Calculated properties

When orthorhombic InAlGa4N6 in Cmmm (uniaxial [001] strain of -1.6%) is calculated with HISS, the calculated bandgap is 2.10 eV. When monoclinic TiSb3P in Pm (uniaxial [010] strain of +1%) is calculated with DFT-r2SCAN, the volume is 24.2 Å^3/atom. When tetragonal Pb2TiCaO6 in P4mm (under biaxial strain of +0.75% in the (001) plane) is calculated with DFT-r2SCAN, the unit-cell edge length a is 3.935 Å, the unit-cell parameter c is 9.068 Å, the calculated density is 7.077 g/cm3, the mean NN distance is 2.075 Å, the shortest Ti nearest-neighbour distance is 1.734 Å and the first-shell Ti bond distance (max.) is 1.734 Å. We ran rev-vdW-DF2 on orthorhombic C2H6Cl5SeTa in Cmc2_1 (at 1 GPa) (remark: doubtful) and found that its conduction-band effective mass is 4.07 m₀. When layered perovskite MoSr2O4 (uniaxial [001] strain of +2%, laterally clamped) is calculated with rMGGAC, the DOS within ~0.2 eV of EF is 0.314 states/eV per atom. When zinc-blende mercury(II) telluride (ε_biax = -3% in the (110) plane, all other strains zero) is calculated with DFT-r2SCAN, the mean NN distance is 2.792 Å, the shortest Te nearest-neighbour distance is 2.792 Å and the first-shell Te bond distance (max.) is 2.793 Å. When Ba2Si3O8 in P21 (-1.5% biaxial strain in the (001) plane) is calculated with DFT-HSE06, the conduction-band effective mass is 0.46 m₀. When triclinic LiB3S5 in P1 is calculated with DFT-HSE06, the conduction-band effective mass is 1.20 m₀.